Computed values

When tetragonal (P42/nmc) HfO₂:V,N with V at a cation-site fraction of 3.12% and N at an anion-site fraction of 1.56% (fully relaxed Hf₃₁VO₆₃N supercell, one special quasi-random structure) is calculated with PBEsol (remark: not checked against measurements; the tetragonal cell is distorted, and is tetragonal only on average), the one third of the trace of the optical dielectric tensor is 5.23.